Simulation summary

At the BLYP+D3(BJ) level, B2Br3I3 [No. 6] (pressurized to 4 GPa) shows a volume of 26.6 Å³ per atom.
According to EAM (force field), PtCu6 [No. 148] (in the unit cell of NiCu6) has a bulk modulus of 141 GPa.
According to r²SCAN50, BaCaMo2O8 [No. 82] has an onset of strong absorption (10 per μm) of 8.655 eV, a reflectance at 589 nm of 8.261 %, a refractive index at 589 nm of 1.807, an extinction coefficient at 589 nm of 0.000, a refractive index at 193 nm of 2.019 and an extinction coefficient at 193 nm of 0.000.
At the SG4 level, Nb2WReS8 [No. 25] (Pmm2 site ordering, fraction of unlike pairs = 57%) (remark: doubtful: it includes the strain energy of another functional's geometry) shows an energy relative to the Pmm2 order with 0% unlike pairs of -108.7 meV/atom.